First-principles data

According to DFT-HSE06, magnesium substituting for silver in monoclinic RbAgHgSe2 (C2/m) (site fraction 1/6) (remark: doubtful: it includes the strain energy of another functional's geometry) has a substitutional energy of -1.4 eV.
At the r²SCAN+D3(BJ)-ATM level, B substituting for Se in beta-GaSe (P63/mmc) (1 in 16) shows a substitutional energy of 4.4 eV.
According to DFT-PBEsol, platinum substituting for rhodium (site 2 of 3) in orthorhombic La2Rh4AgAs3 (C222) (site fraction 1/12) has a substitutional energy of 0.4 eV.
At the DFT-r2SCAN level, Pt substituting for V in scheelite-type ScVO4 (I41/a) (1 in 4) shows a substitutional energy of 8.9 eV.
According to DFT-HSE06, sulfur substituting for oxygen (site 2 of 2) in orthorhombic K3YB2O6 (Pnnm) (site fraction 1/24) (remark: doubtful: the cell isn't fully relaxed) has a substitutional energy of 3.2 eV.
According to DFT-HSE06, aluminum substituting for tin in rhombohedral Sn3PtS7Te (R3m) (site fraction 1/6) (remark: doubtful: it includes the strain energy of another functional's geometry) has a substitutional energy of -0.9 eV.
At the N12 level, bismuth substituting for tin (site 1 of 3) in monoclinic LaPtSn2 (P21/m) (site fraction 1/16) (remark: doubtful: it includes the strain energy of another functional's geometry) shows a substitutional energy of 0.6 eV.
At the DFT-r2SCAN level, nitrogen substituting for carbon in tetragonal Y2MnAuC (P4/mmm) (site fraction 1/6) shows a substitutional energy of -2.3 eV.